Simulation summary

Within hybrid DFT (HSE06), O_i near the interfaces of HfO2 with a SiO2 interlayer on Si(110) (7.1 Å into the Si from interface 1, the upper (110) face of Si against SiO2, bonded to 2 Si at charge 0) (remark: one site in one model; shallow levels aren't counted) is found to have a thermodynamically stable charge state across the entire band gap of Si of 0.00 e.

Within DFT (r2SCAN), an O vacancy with added OH near the interface of SiO2 on Si(001) (model 2) (0.8 Å into the Si from interface 1) (remark: one site in one model; shallow levels aren't counted; a lower structure may be missing) is found to have a thermodynamically stable charge state across the entire band gap of Si of 1 e.

Within DFT (r2SCAN), Si on Hf's site near the interface of HfO2 on Si(001) (2.4 Å inside the a-HfO2 layer, measured from interface 2 at the lower Si (001) face, site with 7 O neighbours) (remark: one site in one model; shallow levels aren't counted) is found to have a thermodynamically stable charge state across the entire band gap of Si of 0.00 e.

Within DFT (r2SCAN), a Si vacancy near the Si2N2O/Si(001) interface (2.1 Å into the Si from interface 2, at a site bonded to 4 Si) (remark: one site in one model; shallow levels aren't counted) is found to have a thermodynamically stable charge state across the entire band gap of Si of 0.00 e.

Within HISS, an F-treated OSi2≡Si dangling bond near the interface of the Hf0.5Zr0.5O2/SiO2 bilayer on Si(001) (depth 0.5 Å in the Si, lower (001) face against SiO2, interface 4) (remark: one site in one model; shallow levels aren't counted; a lower structure may be missing) is found to have a thermodynamically stable charge state across the entire band gap of Si of 0.00 e.

Fe interstitial close to the Si(001)/Si4O5N2 interface (0.2 Å into the Si from interface 2, bonded to 1 N + 4 Si at charge +2, bonded to 1 N + 5 Si at charge -1) was studied in HISS (remark: one site in one model; shallow levels aren't counted), where its thermodynamically stable charge state across the entire band gap of Si equals 1 e.

H interstitial close to the Si(111)/Si3N4 interface (host a-Si3N4, depth from interface 1: 0.9 Å, bonded neighbors: 1 N at q = +1, 1 N at q = -1) was studied in DFT (r2SCAN) (remark: one site in one model; shallow levels aren't counted), where its thermodynamically stable charge state across the entire band gap of Si equals 1 e.